Calculations on tetragonal Pd₃TiCa₂As₄ (P4̄m2, No. 115) with r²SCAN yield a formation energy of -0.9 eV/atom.
With r²SCAN+rVV10, we obtain for orthorhombic PtRbCsSe₂ (Imm2, No. 44) a formation energy of -1.1 eV/atom.
Calculations on trigonal CrBaRbCl₆ (P3̄1c, No. 163) with r²SCAN+U+rVV10 yield a formation energy of -2.1 eV/atom.
With r²SCAN, we obtain for monoclinic AgY₅S₄ (C2/m, No. 12) a formation energy of -1.8 eV/atom.